Calculated properties

formula, symmetry, method, remark, net magnetization [μB per atom]
CuZnV2O6, C2/m, r2SCAN+U, -, 0.00
SrSnC, Ama2, r2SCAN, -, 0.00
copper vanadium fluoride CuVF4, "P-1, triclinic", r2SCAN+U, -, 0.29
ErNi2ScO5, P-1, HSE06, 4f moments left out, 0.00
nickel hafnium zirconium sulfide Ni2HfZrS6, "P3m1, trigonal", r2SCAN+rVV10, -, 0.03
cristobalite-type boron phosphate, -, r2SCAN, -, 0.00
zinc platinum chromium oxide ZnPtCrO3, "Cm, monoclinic", r2SCAN+U, the magnetic order is undecided, 0.47
SrCaSi2F12, "P-42m, tetragonal", r2SCAN, -, 0.00